When cubic BiNb6Tc (Pm-3) is calculated with r2SCAN meta-GGA, the formation energy is -0.1 eV per atom. We ran r2SCAN meta-GGA on V2ZnSn2 (Pbcm) and found that its formation energy is 0.0 eV per atom. When orthorhombic Al2As4Ca3 (Pnnm) is calculated with r2SCAN+rVV10, the formation energy is -1.2 eV per atom. When chalcopyrite ZnSnN2 (I-42d) is calculated with r2SCAN+rVV10, the formation energy is -0.1 eV per atom. We ran r2SCAN+rVV10 on monoclinic AlO4Sb (P2/c) (spin polarisation off) and found that its formation energy is -2.4 eV per atom. When CuCd4O5 (P21/c) is calculated with r2SCAN+U, the formation energy is -1.2 eV per atom. When tetragonal CoMo2NiPt3 (I4mm) is calculated with r2SCAN meta-GGA, the formation energy is -0.2 eV per atom. When triclinic BIr3Sb (P-1) is calculated with r2SCAN+rVV10, the formation energy is -0.1 eV per atom. We ran r2SCAN+U+rVV10 on monoclinic Cl4Fe2O (C2/m) and found that its formation energy is -1.1 eV per atom. When monoclinic AlLa2O4 (P2_1/c) is calculated with r2SCAN meta-GGA, the formation energy is -3.4 eV per atom. When rhombohedral SbTe2Tl (R-3m) is calculated with r2SCAN+rVV10, the formation energy is -0.2 eV per atom. When monoclinic O4SnTa (C2/c) is calculated with r2SCAN+rVV10, the formation energy is -2.6 eV per atom. When orthorhombic La2N3Ti (Immm) is calculated with r2SCAN meta-GGA, the formation energy is -1.5 eV per atom. We ran r2SCAN meta-GGA on YMo5 (P4/mmm) and found that its formation energy is 0.1 eV per atom. When orthorhombic B2Co3 (Pnnm) is calculated with r2SCAN meta-GGA, the formation energy is -0.2 eV per atom. We ran r2SCAN meta-GGA on Zn3AuInO5 (P3m1) and found that its formation energy is -1.5 eV per atom. We ran r2SCAN meta-GGA on monoclinic AcO4Ta (C2/c) and found that its formation energy is -3.5 eV per atom. When monoclinic In2O6RuSr (P2_1) is calculated with r2SCAN meta-GGA, the formation energy is -1.8 eV per atom. We ran r2SCAN meta-GGA on CaNiB (P4/nmm) (no spin) and found that its formation energy is -0.3 eV per atom. When triclinic B2Cu2O5 (P-1) is calculated with r2SCAN+U, the formation energy is -1.8 eV per atom. When orthorhombic InO5SbSr (P2_12_12_1) (spin polarisation off) is calculated with r2SCAN meta-GGA, the formation energy is -2.1 eV per atom. When orthorhombic FeGeNaO4 (Pnma) is calculated with r2SCAN meta-GGA, the formation energy is -1.8 eV per atom. We ran r2SCAN+rVV10 on ScNiAs (F-43m) and found that its formation energy is -1.1 eV per atom. When tetragonal Cu4IrO4 (I4/m) is calculated with r2SCAN meta-GGA, the formation energy is -0.4 eV per atom. When trigonal Ge3SrW5 (P-3m1) is calculated with r2SCAN meta-GGA, the formation energy is -0.1 eV per atom. We ran r2SCAN+U+rVV10 on orthorhombic CoO6Sn2 (Pbcn) and found that its formation energy is -1.5 eV per atom. We ran r2SCAN meta-GGA on hexagonal BBe3Ni2 (P6_3/mmc) and found that its formation energy is -0.3 eV per atom. When Co2Fe2VO6(PO4) (C2) is calculated with r2SCAN+U, the formation energy is -1.9 eV per atom. When orthorhombic MgNb2Si (Pbcm) is calculated with r2SCAN meta-GGA, the formation energy is -0.4 eV per atom. We ran r2SCAN+rVV10 on monoclinic Fe3Sb2 (C2/m) and found that its formation energy is 0.0 eV per atom. When orthorhombic ordered CdSb0.5As0.5 (Pca2_1) is calculated with HSE06+D3, the formation energy is -0.1 eV per atom. When cubic AuTlZr (F-43m) is calculated with SCAN, the formation energy is -0.5 eV per atom.